DFT results

[transition-state theory on rev-vdW-DF2//r2SCAN+rVV10] a-SiO2 with a surface OH coverage of 4.1 per nm², reaction O-[C3H9Si]* + HfI4 → O-HfI3* + [C3H9Si]I at a full inhibitor layer of (dimethylamino)trimethylsilane (bound by SiMe3(NMe2) + H* → SiC3H9* + C2H7N; 2.8 per nm²), less one molecule per cell,, 1.45 nm² slab cell, gas phase at 10 Pa (remark: not checked against measurements; an unconfirmed saddle; one patch of a glass that a learned potential made; the slab has a lower form; with estimated vibrations): log10 of the net rate per site in s⁻¹, ignoring competing reactions (150 °C) = -21.6, log10 of the net rate per site in s⁻¹, ignoring competing reactions (250 °C) = -17.7, log10 of the net rate per site in s⁻¹, ignoring competing reactions (350 °C) = -15.1